DFT results

hydroxylated α-cristobalite SiO₂(101) (single silanols, 4.9 OH/nm²), reaction O-SiH2(NHtBu)* + O → O-SiH(NHtBu)* + OH (hydrogen abstraction by a radical; following O-H* + SiH2(NHtBu)2 → O-SiH2(NHtBu)* + tBuNH2; the grafted Si is bonded to one O of the surface), 1.63 nm² cell by r²SCAN+rVV10 (remark: not checked against measurements) -> ΔE from infinitely separated reactants to infinitely separated products -0.67 eV, relative energy of the adsorbed product state before desorption (separated reactants = 0) -0.89 eV, ΔE for desorption of the volatile product 0.22 eV
reaction Ir(EtCp)(chd)* + O* → Ir(chd)* + cyclo[C(CH2CH3)(O)CHCHCHCH]* on Ir(211), chd: 1,3-cyclohexadiene by r²SCAN+rVV10//rev-vdW-DF2 (remark: this method puts whole depositions too far uphill; an adsorbate's ring lies on the surface, and has nearly left its metal) -> reaction energy at infinite separation of the adsorbed species -0.48 eV
*N₂O → *N₂ + *O on CH₂CHCHCH₂*-precovered Ru(0001), 2.0 CH₂CHCHCH₂* nm⁻², 1.02 nm² cell by rev-vdW-DF2 (remark: not checked against measurements) -> reaction energy at infinite separation of the adsorbed species -2.68 eV
AlN(0001) carrying three F atoms per four outermost-layer Al atoms, etch step *AlF + *N + HF(g) + H2O(g) → *AlF-F + *N-H + H2O(g) (HF splitting its H-F bond over AlF and N, with H2O as the proton's relay), at a site with one N that starts bonded to Al at 1.91, Al at 1.93, Al at 1.94 and Al at 1.95 Å, 1.00 nm² cell by r²SCAN+rVV10 (remark: not checked against measurements; other bonds change too; the polar slab has an unscreened field) -> reaction energy ΔE at the most favourable site found (isolated reactants to isolated products) -1.56 eV